At the r²SCAN+U level, Fe13O15 in P-1 shows an elastic constant (C24) of 7.3 GPa, an elastic constant (C25) of -2.9 GPa, an elastic constant (C26) of 5.4 GPa, an elastic constant (C34) of 12.5 GPa, an elastic constant (C35) of -1.9 GPa and an elastic constant (C36) of 4.0 GPa.
At the r2SCAN level, Y2FeRu3 in R-3m shows an elastic constant (C11) of 216 GPa, an elastic constant (C12) of 152 GPa, an elastic constant (C13) of 105 GPa, an elastic constant (C33) of 219 GPa, an elastic constant (C44) of 36.8 GPa and an elastic constant (C14) of 5.5 GPa.
According to r2SCAN, Zr5Ru4Ag in P4/mmm has an elastic constant (C11) of 307 GPa, an elastic constant (C12) of 101 GPa, an elastic constant (C13) of 114 GPa, an elastic constant (C33) of 241 GPa, an elastic constant (C44) of 61.7 GPa and an elastic constant (C66) of 55.1 GPa.
According to r2SCAN, Sr2ZnSi3 in Fmmm has an elastic constant (C44) of 43.0 GPa, an elastic constant (C55) of 55.9 GPa and an elastic constant (C66) of 42.6 GPa.
At the r2SCAN level, Sc4CoNi2Zn in R-3m shows an elastic constant (C11) of 171 GPa, an elastic constant (C12) of 66.5 GPa, an elastic constant (C13) of 61.7 GPa, an elastic constant (C33) of 171 GPa, an elastic constant (C44) of 54.2 GPa and an elastic constant (C14) of -4.3 GPa.
According to r2SCAN, Ca2IrCuAl in Imm2 has an elastic constant (C44) of 28.1 GPa, an elastic constant (C55) of 45.9 GPa and an elastic constant (C66) of 28.9 GPa.
At the r2SCAN level, Nb15In in Pm-3m shows an elastic constant (C11) of 244 GPa, an elastic constant (C12) of 131 GPa and an elastic constant (C44) of 25.0 GPa.
At the r2SCAN level, RuPS in P2_1 shows an elastic constant (C46) of -25.3 GPa.
According to r2SCAN, AgPdF4 in P2_1/c has an elastic constant (C11) of 80.1 GPa, an elastic constant (C12) of 62.4 GPa, an elastic constant (C13) of 50.0 GPa, an elastic constant (C22) of 95.7 GPa, an elastic constant (C23) of 58.5 GPa and an elastic constant (C33) of 89.0 GPa.
According to r²SCAN+U, V2O2F3 in P-1 has an elastic constant (C11) of 178 GPa, an elastic constant (C12) of 100 GPa, an elastic constant (C13) of 51.9 GPa, an elastic constant (C22) of 218 GPa, an elastic constant (C23) of 51.9 GPa and an elastic constant (C33) of 250 GPa.
According to r2SCAN, Hf2GaSi in P2_1/m has an elastic constant (C46) of 31.1 GPa.
According to r2SCAN, Ca8Pd2Ag in Cm (remark: elastically unstable) has an elastic constant (C44) of 6.1 GPa, an elastic constant (C55) of 9.8 GPa, an elastic constant (C66) of 1.7 GPa, an elastic constant (C15) of -4.7 GPa, an elastic constant (C25) of 0.8 GPa and an elastic constant (C35) of 4.7 GPa.
At the r²SCAN+U level, MnSc6O12 in R-3 shows an elastic constant (C11) of 309 GPa, an elastic constant (C12) of 138 GPa, an elastic constant (C13) of 128 GPa, an elastic constant (C33) of 293 GPa, an elastic constant (C44) of 103 GPa and an elastic constant (C14) of -3.5 GPa.
According to r2SCAN, BaCN2 in R-3m has an elastic constant (C11) of 70.4 GPa, an elastic constant (C12) of 35.2 GPa, an elastic constant (C13) of 40.1 GPa, an elastic constant (C33) of 93.7 GPa, an elastic constant (C44) of 0.1 GPa and an elastic constant (C14) of -0.3 GPa.
At the r2SCAN level, Ca2Fe2Co3C4 in Fmmm shows an elastic constant (C44) of 105 GPa, an elastic constant (C55) of 129 GPa and an elastic constant (C66) of 73.9 GPa.
At the r2SCAN level, Sr2Ag4In5 in Immm shows an elastic constant (C44) of 15.7 GPa, an elastic constant (C55) of 18.7 GPa and an elastic constant (C66) of 11.6 GPa.